α-quartz silica (P3221), (K_i + Mg_Si) complex, ground-state configuration in each charge state / DD-r²SCAN (remark: depends on the cell's size; not checked against measurements) / pressure coefficient of ε(0/-1) − EV: 41 meV/GPa / rate of change with pressure of EC − ET for the (0/-1) level: 88 meV/GPa
hexagonal lanthanum oxide, (V_La + Hf_La) complex, charge -1, spin 1/2, about C1 symmetry, nucleus: La with 8 O at 2.38 to 2.89 Å, 2.79 Å from the atom with the most spin / DD-PBE0 on HSE06 geometries (remark: this charge is never the stable one; not fully relaxed) / site spin magnetisation (Voronoi-cell integration): -0.009 electrons
diamond cubic silicon (Fd-3m), vanadium interstitial defect paired with a substitutional gold dopant, charge +2, spin 1, about C2v symmetry, nucleus: Si with 4 Si at 2.34 to 2.35 Å, 4.8 Å from the atom with the most spin, mean of 2 alike / DD-PBE0 on HSE06 geometries (remark: the isotropic part lacks core polarization) / isotropic hyperfine constant a(²⁹Si): -11.9 MHz / ²⁹Si dipolar hyperfine coupling T (A∥ = a_iso + 2T): -1.48 MHz
anatase TiO2 (I41/amd) with F on 3.12% of the O sites (1.8×10²¹ cm⁻³), periodic array of neutral dopants, at the undoped r2SCAN lattice, no spin-orbit coupling / LAK on r²SCAN geometries (remark: not checked against measurements) / ΔE on doping of the lowest split VBM level: -0.133 eV / spectral weight (SW) of the lowest of the levels split from the top of the valence band: 23 % / dopant-induced energy shift of the second-lowest-lying state split from the valence-band edge: -0.061 eV / VBM spectral weight (second split component from the bottom): 67 %